Task: estimate the PBEsol result for the band of the skeletal bend at C bonded to four Si (mixed with the motion of the slab's own bonds; one mode per cell) at the reacting site after the step Si2H6(g) → Si2H5* + H* (at the two atoms of one dimer (bare Si and bare C)) on adsorbate-free Si(001)-(2x1) (cell area 2.4 nm²) (remark: not checked against measurements; the product may have lower forms; rough, from few k-points).
Answer: in-plane infrared intensity I_x + I_y per cell 390 km/mol

Q: What does r2SCAN+rVV10 give for the band of the rock of CH3 bonded to N (mixed with the antisymmetric deformation of CH3 bonded to N; the highest in wavenumber of 3 such; one mode per cell) at the reacting site after the step SiMe3(NMe2) → SiMe3* + NMe2* on clean α-Al2O3(0001) surface (cell area 1.4 nm²) (remark: not checked against measurements; the product may have lower forms)?
A: The infrared intensity per cell for polarization perpendicular to the surface is 21 km/mol.

Q: What does PBEsol give for the band of the bend of OH bonded to Si (mixed with the Si-O stretch of OH bonded to Si; motion of the slab's own bonds; the higher in wavenumber of 2 such; one mode per cell) at the reacting site before the step O-H* + SiCl4 → O-SiCl3* + HCl on amorphous SiO2 with 4.1 OH/nm² (cell area 1.5 nm²) (remark: not checked against measurements; one small patch, and a learned potential made the glass; less sure, as it couples to atoms that were held)?
A: The infrared intensity per cell for polarization perpendicular to the surface is 76 km/mol.

Q: What does PBEsol give for the band of the Ge-H stretch of GeH bonded to three Ge (one mode per cell) at the reacting site before the step O-H* + MoO2Cl2 → O-MoO2Cl* + HCl on OH/H-terminated Ge(100)-(2×1) (one of each per dimer, all OH on the same side of the dimer row) (cell area 1.3 nm²) (remark: not checked against measurements)?
A: The infrared intensity per cell for polarization perpendicular to the surface is 16 km/mol.

Task: estimate the PBEsol result for the band of the rock of NH2 bonded to Si (the highest in wavenumber of 3 such; one mode per cell) at the reacting site after the step N-H* + Hf(NMe2)4 → N-Hf(NMe2)3* + HNMe2 on β-Si3N4(0001) with 6.0 NH2 and 6.0 NH per nm² (1.5 nm² cell) (remark: not checked against measurements; the product may have lower forms; rough, from few k-points).
Answer: in-plane infrared intensity I_x + I_y per cell 130 km/mol

Task: estimate the rev-vdW-DF2 result for the band of the wag of NH2 bonded to Al and Hf (mixed with the twist of NH2 bonded to Al and Hf; one mode per cell) at the reacting site after the step N-H* + Hf(NMe2)4 → N-Hf(NMe2)3* + HNMe2 on saturated AlN(10-10) with one Al–NH2 bond per topmost Al and one N–H bond per topmost N (cell area 0.9 nm²) (remark: not checked against measurements; the product may have lower forms).
Answer: infrared intensity per cell for polarization perpendicular to the surface 55 km/mol

Task: estimate the rev-vdW-DF2 result for the band of the bend of CH bonded to two C (mixed with the skeletal bend at CH bonded to two C; skeletal bend at C bonded to two C and N; the 9th highest in wavenumber of 9 such; one mode per cell) at the reacting site after the step OH* + aniline → NHPh* + H2O on hydroxylated monoclinic HfO2(-111), with 2.3 terminal OH and 2.3 bridging OH per nm² (1.3 nm² cell) (remark: not checked against measurements; the product may have lower forms).
Answer: infrared intensity per cell for polarization perpendicular to the surface 3.9 km/mol